DFT results

La₄Ti₃O₁₂(0001) on Te₄O₉(0001) / r²SCAN+rVV10 / work of separation 0.931 J/m2 / shortest interfacial contact distance 2.65 Å / interfacial dipole -0.919 eV